Computed values

- Cd4Hg2STe5 [P3m1]: HSEsol calculated gap between the highest occupied and lowest unoccupied levels 0.181 eV
- β-MgCl2, neutral Cl(i) center, biaxially strained by +1% in the (0001) plane, cell of 72 atoms: LDA net spin magnetisation per cell 1 μB, maximum site-projected spin moment 0.519 μB
- W3MoSe6Te2 [P3m1]: PBE+D3(BJ) lattice constant a 3.334 Å, lattice parameter c 26.04 Å
- Sr3Ca5 [I4/mmm]: MACE-MPA-0 (machine-learned potential) formation enthalpy 0.0 eV atom⁻¹
- Zr2Ni2In(100) slab [P4/mbm], 10.8-Å-thick slab: PBE N(E) within ~0.2 eV of EF 0.929 states/eV per atom
- laitakarite (Bi4Se3) [R-3m], neutral Se(Bi) center (next to 6 Se), 28-atom simulation cell, Se-rich chemical potentials: MACE-MPA-0+D3(BJ) (machine-learned potential) E_f 0.7 eV
- GeSSe [P3m1], 2D sheet, 2 monolayers: PET-OMat-S+D3(BJ) (machine-learned potential) energy of cleavage 0.3 J/m²
- PtPdZn2 [Pmmm], (110) surface, 6.6 Å film: PBEsol N(E) within ~0.2 eV of EF 0.351 states/eV per atom
- Sr3Ti2RuO9 [P-3m1]: optB88-vdW magnetic moment 0.1 μB/atom
- GeSb2Te4 [R3m], 2D sheet, layer count 1: LAK (remark: doubtful) electron affinity χ 4.0 eV
- Ta3CN2 [Cm], Bi(Ta) center (6-fold site), on 1 of 18 sublattice sites: PBE ΔE_sub 8.0 eV
- CuCrBr4 [P2/m], 2D sheet, 2 monolayers: vdW-DF2 N(E) within ~0.2 eV of EF 0.649 states/eV per atom, spin polarization near the Fermi level 90.25 %, maximum site-projected spin moment 3.341 μB